Calculated properties

Bi3 S3 Sb1 Te3 [No. 6], -0.8% [010] uniaxial strain / r²SCAN+D3(BJ) / wavenumber of the lowest-lying optical phonon at the Brillouin zone centre (negative if imaginary) -43.66 cm-1
Ge2 Hf2 Nb1 Ta1 [No. 115] / HSE06 / wavenumber of the lowest-lying optical phonon at the Brillouin zone centre (negative if imaginary) 94.45 cm-1
Ca2 O3 Zn1 [No. 71] / rigid-ion Morse (force field) / wavenumber of the lowest-lying optical phonon at the Brillouin zone centre (negative if imaginary) -146.5 cm-1
TaRh2B4 [Immm], -0.75% uniaxial strain along [001] / r²SCAN / wavenumber of the lowest-lying optical phonon at the Brillouin zone centre (negative if imaginary) 109.2 cm-1
As2 Cu3 Y1 [No. 164], cell parameters taken from YCu3P2 / HSE06 / wavenumber of the lowest-lying optical phonon at the Brillouin zone centre (negative if imaginary) 111.5 cm-1
Al1 Fe1 [No. 74], (001) in-plane biaxial strain of +2% / HSE06 (remark: doubtful: it relaxed to a cell whose proportions differ from the given one's by over 8%) / wavenumber of the lowest-lying optical phonon at the Brillouin zone centre (negative if imaginary) 138.7 cm-1
Cl1 Fe1 Li1 O6 [No. 149] / PBEsol / wavenumber of the lowest-lying optical phonon at the Brillouin zone centre (negative if imaginary) -82.18 cm-1
ordered In0.4Ga0.6As [No. 44] / r²SCAN / wavenumber of the lowest-lying optical phonon at the Brillouin zone centre (negative if imaginary) 49.62 cm-1 / mean phonon thermal conductivity κph at a temperature of 300 K 15.44 W/m·K / directionally averaged lattice thermal conductivity at 300 K without isotope scattering 15.54 W/m·K
Br6 Mo1 [No. 162] / r²SCAN+D3(BJ) / wavenumber of the lowest-lying optical phonon at the Brillouin zone centre (negative if imaginary) 45.61 cm-1
Cs2 Mo1 O2 S2 [No. 15], (001) in-plane biaxial strain of -2.4% / PBEsol / wavenumber of the lowest-lying optical phonon at the Brillouin zone centre (negative if imaginary) 25.63 cm-1 / ε∞ (isotropic average) 3.556 / static refractive index n(0) averaged over directions 1.886
Ir5 Re1 [No. 65], (001) plane strained biaxially by +3%, remaining dimensions unchanged / HSE06 / wavenumber of the lowest-lying optical phonon at the Brillouin zone centre (negative if imaginary) -34.09 cm-1
Cs2AgAs [Cmcm], +1.5% biaxial strain in the (001) plane / r²SCAN / wavenumber of the lowest-lying optical phonon at the Brillouin zone centre (negative if imaginary) 36.15 cm-1 / ε∞ (isotropic average) 6.163 / static refractive index n(0) averaged over directions 2.482
K2AgSbO4 [I-4], on the lattice of K2NaSbO4 / PBEsol / wavenumber of the lowest-lying optical phonon at the Brillouin zone centre (negative if imaginary) -35.50 cm-1
Br5 Cl1 Cs2 Li4 [No. 121] / PET-OMat-S+D3(BJ) (machine-learned potential) / wavenumber of the lowest-lying optical phonon at the Brillouin zone centre (negative if imaginary) 49.66 cm-1
Pd1 Ru7 [No. 229] / HSE06 / wavenumber of the lowest-lying optical phonon at the Brillouin zone centre (negative if imaginary) -316.0 cm-1
Ag2Al3 [P-3m1] / HSE06 / wavenumber of the lowest-lying optical phonon at the Brillouin zone centre (negative if imaginary) 67.41 cm-1
Mo1 Re1 S3 Te1 [No. 156] / rVV10 / wavenumber of the lowest-lying optical phonon at the Brillouin zone centre (negative if imaginary) 22.96 cm-1
Ca2 O8 Sn3 [No. 12], -1% [010] uniaxial strain / r²SCAN / wavenumber of the lowest-lying optical phonon at the Brillouin zone centre (negative if imaginary) 120.7 cm-1 / ε∞ (isotropic average) 3.435 / static refractive index n(0) averaged over directions 1.853
In1 P1 [No. 194], at p = 2 GPa / PET-OMat-S (machine-learned potential) / wavenumber of the lowest-lying optical phonon at the Brillouin zone centre (negative if imaginary) 65.66 cm-1
Ag2 Ca1 S3 Se1 Si1 [No. 1] / PET-OMAD-S (machine-learned potential) / wavenumber of the lowest-lying optical phonon at the Brillouin zone centre (negative if imaginary) 49.65 cm-1
ordered AlAs0.6Sb0.4 [No. 44] / r²SCAN / wavenumber of the lowest-lying optical phonon at the Brillouin zone centre (negative if imaginary) 63.03 cm-1 / mean phonon thermal conductivity κph at a temperature of 300 K 37.76 W/m·K / directionally averaged lattice thermal conductivity at 300 K without isotope scattering 38.43 W/m·K
Ag2 Cu1 Sn1 [No. 123] / PBEsol / wavenumber of the lowest-lying optical phonon at the Brillouin zone centre (negative if imaginary) 72.53 cm-1
Ag1 Ga1 Hg2 S4 [No. 121], (001) in-plane biaxial strain of +2% / HSE06 / wavenumber of the lowest-lying optical phonon at the Brillouin zone centre (negative if imaginary) 28.60 cm-1
Tl2MnCl5Br [I4mm] / r²SCAN / wavenumber of the lowest-lying optical phonon at the Brillouin zone centre (negative if imaginary) 25.08 cm-1